LiFeP (P4/nmm, #129) / r²SCAN / density of states within about 0.4 eV of the Fermi energy: 0.470 states/eV per atom
ZrWN2O2 (Pc, #7) / PET-MAD-S 1.6 (machine-learned potential) / bulk modulus: 185 GPa
InBi (Immm) / DFT-LDA (remark: doubtful: it includes the strain energy of another functional's geometry) / formation energy from the elements: 0.01 eV/atom
Al3PAs2 (I-4m2), (100) surface, 5.9 Å film / HSE06@PBE / computed smallest direct gap: 1.187 eV